Ge→In substitution at the TiGe2(010)/Ge(001) junction interface, impurity sheet density 1.24×10¹⁴ cm⁻²; HSE06 (remark: an idealized interface; the same calculation in r2SCAN failed its lab check); change in electron barrier height upon doping 0.09 eV
Si→Ga substitution at the TiSi(010)/Si(110) junction interface, impurity sheet density 1.59×10¹⁴ cm⁻²; r2SCAN (remark: an idealized interface; this method failed its lab check); change in electron barrier height upon doping 0.11 eV
Sb in place of Ge at the interface of TiGe2(010) on Ge(001), 1.24×10¹⁴ per cm²; HSE06 (remark: an idealized interface; the same calculation in r2SCAN failed its lab check); change in electron barrier height upon doping -0.07 eV
Si→N substitution at the TiSi(001)/Si(111) junction interface, impurity sheet density 1.95×10¹⁴ cm⁻²; r2SCAN (remark: another sort of site lies lower; a lone dopant may differ; an idealized interface; this method failed its lab check); change in electron barrier height upon doping -0.13 eV
F as an interstitial at the interface of TiGe2(010) on Ge(001), 1.24×10¹⁴ per cm²; r2SCAN (remark: another sort of site lies lower; the Fermi level reaches a band edge; an idealized interface; this method failed its lab check); change in electron barrier height upon doping 0.03 eV
S in place of N at the interface of TiN(111) on GaN(10-10), 0.76×10¹⁴ per cm²; r2SCAN (remark: an idealized interface; this method failed its lab check on Si and Ge); change in electron barrier height upon doping -0.18 eV
interstitial H at the type-B CoSi2(111)/Si(111) interface, impurity sheet density 1.95×10¹⁴ cm⁻²; r2SCAN (remark: a lone dopant may differ; an idealized interface; this method failed its lab check); change in electron barrier height upon doping 0.16 eV
gallium replacing silicon at the interface of C54 TiSi2(010) on Si(001), impurity sheet density 1.35×10¹⁴ cm⁻²; r2SCAN (remark: an idealized interface; this method failed its lab check); change in electron barrier height upon doping 0.03 eV